Compound	Symmetry	Case	Functional	Remark	Result
In-Ga-Zn oxide (amorphous, 2:1:1 metal atomic ratio)	-	O atom (bonded to 2 Ga and 2 Zn; 2.72 Å from the defect) at an O vacancy holding two H (charge +2; as one H on metal and a hydroxyl; the missing O was bonded to 1 In, 1 Ga and 2 Zn; nearest metals In at 1.8 Å, Zn at 2.0 Å, Zn at 2.2 Å, Ga at 2.4 Å and Zn at 3.6 Å)	LAK on r2SCAN geometries	such values missed their lab check; a learned potential made the glass	oxygen-17 quadrupolar coupling C_Q 3.83 MHz
wurtzite GaN	P63mc	O on N's site next to a vacancy of Ga, charge +1, spin 3/2, about Cs symmetry, nucleus: Ga with 4 N at 1.93 to 1.94 Å, 1.93 Å from the atom with the most spin, mean of 2 alike, the lower in isotropic coupling's size of 2 such	HSE	a state with opposed spins is lower; the ground state is unsure; the isotropic part lacks core polarization	smallest-magnitude principal value of the ⁶⁹Ga hyperfine tensor -34.8 MHz; middle principal value of A(⁶⁹Ga) by magnitude -35.1 MHz; principal value of A(⁶⁹Ga) with the greatest magnitude -36.0 MHz